formula, symmetry, method, formation energy [eV atom⁻¹]
monoclinic Ca2P3I, C2/c, r²SCANh, -1.1
orthorhombic TlCdAs, Pnma, r²SCAN+rVV10, -0.1
cubic NdB12, Fm-3m, GGA-PBE, -0.2
BaCdGe, P63/mmc, GGA-PBE, -0.5
K4V5O14, C2, r²SCAN, -2.5
MgNi, Pm-3m, r²SCAN, -0.1
orthorhombic TiCu2I2Cl3, Cmcm, r²SCAN+rVV10, -1.1
rhombohedral NbNaF6, R-3, r²SCAN, -3.4